Simulation summary

reaction IrF(CO)(g) → IrF(g) + CO(g)
functional: PBE0-D3(BJ)//ωB97X-D3(BJ)
remark: not checked against measurements; includes a large, rough spin-orbit shift
bond dissociation energy at 0 K: 3.06 eV

cleavage of the MoCl(OH)–Cl bond in gas-phase MoCl2(OH)
functional: PBE0-D3(BJ)//ωB97X-D3(BJ)
remark: not checked against measurements
bond dissociation energy at 0 K: 4.15 eV

cleavage of the SeBr–H bond in gas-phase SeHBr
functional: CCSD(T)//ωB97X-D3(BJ)
remark: not checked against measurements
bond dissociation energy at 0 K: 2.99 eV

cleavage of the Hf(OH)–Cl bond in gas-phase HfCl(OH)
functional: B2GP-PLYP-D3(BJ)//ωB97X-D3(BJ)
remark: not checked against measurements; the spin-orbit correction may lower a closed shell slightly too much
bond dissociation energy at 0 K: 5.24 eV

cleavage of the SiF2I–I bond in gas-phase SiF2I2
functional: PBE0-D3(BJ)//ωB97X-D3(BJ)
remark: not checked against measurements
bond dissociation energy at 0 K: 3.14 eV

the gas-phase dissociation ZnEt2(PMe3) → ZnEt(PMe3) + C2H5
functional: r2SCAN-D4//ωB97X-D3(BJ)
remark: not checked against measurements
bond dissociation energy at 0 K: 2.55 eV

gas-phase dissociation Te(NH2)(NEtMe) → Te(NEtMe) + NH2
functional: r2SCAN-D4//ωB97X-D3(BJ)
remark: not checked against measurements
bond dissociation energy at 0 K: 1.99 eV

the gas-phase dissociation Si2H6 → Si2H5 + H
functional: CCSD(T)//ωB97X-D3(BJ)
remark: not checked against measurements
bond dissociation energy at 0 K: 3.77 eV